First-principles data

r2SCAN+U gives WSn3O6 [C2/c, #15] an energy of formation of -1.75 eV/atom. As measured, MnBr2 (P-3m1) has a formation enthalpy of -92 kcal/mol, or -1.33 eV/atom (298 K, from Mn(s) and liquid Br2, evaluated from literature data). r2SCAN+rVV10 gives manganese dibromide (MnBr2) [P-3m1, #164] an energy of formation of -1.22 eV/atom. DFT-r2SCAN gives CdZnAsBr [Pmma] an energy of formation of -0.49 eV/atom. r2SCAN+rVV10 predicts that RbY2AgS4 [Cmcm] has an energy of formation of -1.86 eV/atom. r2SCANh predicts that BeSiAsP [Cc, #9] has an energy of formation of -0.39 eV/atom. r2SCAN+rVV10 gives BiMg3Sb [P3m1, #156] an energy of formation of -0.40 eV/atom. r2SCAN+rVV10 gives Sc9Te2 [Cmc2_1, #36] an energy of formation of -0.52 eV/atom. DFT-r2SCAN gives TlCdZr2 [Cmmm, #65] an energy of formation of -0.17 eV/atom. r2SCAN+rVV10 gives InCs2Cl5 [P4/mmm, #123] an energy of formation of -1.97 eV/atom. r2SCAN+rVV10 gives Ag2CuY6 [P-62m, #189] an energy of formation of -0.12 eV/atom. r2SCAN+rVV10 predicts that Tl5Ag3P4S12 [C2/c, #15] has an energy of formation of -0.42 eV/atom. DFT-r2SCAN gives alpha-LiFeO2-type lithium indate an energy of formation of -1.96 eV/atom. r2SCAN+rVV10 gives In2Mg5Se8 [P-3m1, #164] an energy of formation of -1.20 eV/atom. r2SCAN+rVV10 predicts that YBi3S6 [P21/m] has an energy of formation of -0.93 eV/atom. DFT-r2SCAN gives PrRbTe4 [P4/nbm, #125] an energy of formation of -1.15 eV/atom. r2SCAN+rVV10 gives Nb2TaTe6 [C2/m, #12] an energy of formation of -0.50 eV/atom. B3LYP predicts that Si16OS31 [C2] has an energy of formation of -0.76 eV/atom. DFT-r2SCAN gives CuTmSb2 [P4/nmm, #129] an energy of formation of -0.64 eV/atom. r2SCAN+rVV10 predicts that alpha-cesium fluorosulfinate has an energy of formation of -1.97 eV/atom. DFT-r2SCAN gives La3Ni4Si4 [Immm] an energy of formation of -0.76 eV/atom. r2SCANh predicts that Ta8Zn7MgO28 [C2, #5] has an energy of formation of -2.59 eV/atom. DFT-r2SCAN gives CuPt2Li6 [P6/mmm, #191] an energy of formation of -0.39 eV/atom. DFT-r2SCAN predicts that Pr2Mn4Co13 [P1] (no spin) has an energy of formation of 0.42 eV/atom. PBE0 predicts that ordered Ga0.25Al0.75N [Pm, #6] has an energy of formation of -1.28 eV/atom. DFT-r2SCAN predicts that BeCa2N2 [I4/mmm, #139] has an energy of formation of -1.16 eV/atom. DFT-r2SCAN gives Ti3Hf2Si4 [P4_12_12, #92] an energy of formation of -0.91 eV/atom. r2SCAN+rVV10 gives delafossite copper tantalum nitride [R-3m, #166] an energy of formation of -0.74 eV/atom. revTPSS predicts that Fe2P-type Pd2Ge has an energy of formation of -0.61 eV/atom. DFT-r2SCAN predicts that Ga6Fe6Y [Immm, #71] has an energy of formation of -0.28 eV/atom. DFT-r2SCAN predicts that Zr3MgN4 [I4/mmm, #139] has an energy of formation of -1.80 eV/atom. DFT-r2SCAN predicts that Ga2SiTe [I-42d] has an energy of formation of -0.20 eV/atom. r2SCAN+rVV10 predicts that ZrGeSb [P4/nmm, #129] has an energy of formation of -0.68 eV/atom.